Simulation summary

| Formula | Case | Functional | Remark | Result |
|---|---|---|---|---|
| cubic boron monoarsenide | point defect Fe_{i}, 1×10^20 uncharged defects per cm³, each with 2 unpaired electrons | r2SCAN + T-matrix and Boltzmann transport | this method missed its lab check; leaves out scattering by the defect's spin or reorientation | κ_ph at 300 K for a 20 nm phonon-boundary scattering length 16.8 W/(m·K); κ_ph at 300 K for a 100 nm phonon-boundary scattering length 40.5 W/(m·K); κ_ph at 300 K for a 1000 nm phonon-boundary scattering length 78.2 W/(m·K) |
| monoclinic gallia | point defect Au_{Ga}, octahedral Ga site, +2 charge state, free-carrier scattering neglected, defect concentration 1×10²⁰ cm⁻³, directionally averaged | PBEsol (partly with r2SCAN force constants) + T-matrix and Boltzmann transport | the same calculation in r2SCAN missed its lab check on dopants that give free carriers; the defect's scattering is probably a little low | κ_L (300 K, defect IFC perturbation only) 15.3 W/(m·K) |